DFT results

| compound | space group | method | remark | formation energy from the elements [eV/atom] |
|---|---|---|---|---|
| In3AlPN3 | P3m1 | optB86b-vdW | doubtful: it includes the strain energy of another functional's geometry | -0.22 |
| V$_3$Mo$_2$Ru | P4/mmm, #123 | HSE06 | doubtful: it includes the strain energy of another functional's geometry | -0.30 |